{"compound": "orthorhombic Zn5S3SeTe", "space_group": "Imm2", "method": "DFT (PBE)", "shear modulus (Hill average) [GPa]": 28.84, "Young's modulus (Hill average) [GPa]": 74.73}
{"compound": "hexagonal TaNbN2", "space_group": "P-6", "method": "MACE-MPA-0 (machine-learned potential)", "shear modulus (Hill average) [GPa]": 96.15, "Young's modulus (Hill average) [GPa]": 263.6, "elastic constant C11 [GPa]": 450.1, "elastic constant C12 [GPa]": 296.7, "elastic constant C13 [GPa]": 251.3, "elastic constant C33 [GPa]": 561.1}
{"compound": "orthorhombic TiCoCuAl", "space_group": "Pmm2", "method": "EAM (force field)", "remark": "doubtful: it relaxed to a cell whose proportions differ from the given one's by over 8%", "shear modulus (Hill average) [GPa]": 31.93, "Young's modulus (Hill average) [GPa]": 86.78, "Poisson's ratio (Hill average)": 0.359, "longitudinal speed of sound in a polycrystal [km/s]": 5.025, "transverse speed of sound in a polycrystal [km/s]": 2.359, "elastic Debye temperature [K]": 325.9}
{"compound": "monoclinic BiSbSe2I2", "space_group": "P21/m", "method": "PET-OMat-S+D3(BJ) (machine-learned potential)", "shear modulus (Hill average) [GPa]": 8.89, "Young's modulus (Hill average) [GPa]": 23.24, "Poisson's ratio (Hill average)": 0.307}